Computed values

Within DFT-PBEsol, A15 V3Rh is found to have a Poisson's ratio νH in the Hill approximation of 0.293, a polycrystalline longitudinal elastic wave velocity vl of 6.937 km s⁻¹, a transverse sound velocity vt of the polycrystalline aggregate of 3.750 km s⁻¹ and a Debye temperature derived from elastic moduli of 528.0 K.

white tin (tin) was studied in GFN1-xTB (tight binding), where its min. optical phonon freq. at Γ (imag. as negative) equals -55.58 1/cm.

B3P2N (Imm2) was studied in GFN1-xTB (tight binding), where its Vickers hardness HV from an empirical formula equals 25.56 GPa, its polycrystalline longitudinal elastic wave velocity vl equals 11.87 km s⁻¹, its transverse sound velocity vt of the polycrystalline aggregate equals 7.413 km s⁻¹ and its Debye temperature derived from elastic moduli equals 1139 K.

Within DFT-PBEsol, InAl2N3 (P3m1) ((0001)-plane biaxial strain: -3%) is found to have a volume of 11.5 Å^3/atom.